| compound | symmetry | theory | remark | net magnetization [μ_B/atom] |
|---|---|---|---|---|
| Al2MoO5 | P-1 | DFT-r2SCAN | - | 0.00 |
| V3Se5 | C2/m | r²SCAN+rVV10 | - | 0.62 |
| Ti₂Co₃YN₄ | P1 | DFT-r2SCAN | the magnetic order is undecided | 0.57 |
| CuO (copper(II) oxide) | Pbcm | r²SCAN+U+rVV10 | - | 0.00 |
| MgGe₂Se₅ | C2/m | r²SCAN+rVV10 | - | 0.00 |
| Ga₂S₉ | Aea2 | r²SCAN+rVV10 | - | 0.00 |
| AlO₄N | F4̄3m | DFT-r2SCAN | - | 0.00 |
| GeMoO5 | C2/m | r²SCAN+rVV10 | - | 0.00 |
| In₃ScSe₆ | R3m | r²SCAN+rVV10 | - | 0.00 |
| Cu₂RhTi₂Ge₂Si₂ | P4mm | DFT-r2SCAN | - | 0.00 |
| Be₂GeON₂ | Pmc2₁ | DFT-r2SCAN | - | 0.00 |
| Rh₅InFe₆O₁₈ | P3 | r²SCAN+U | the magnetic order is undecided | 0.33 |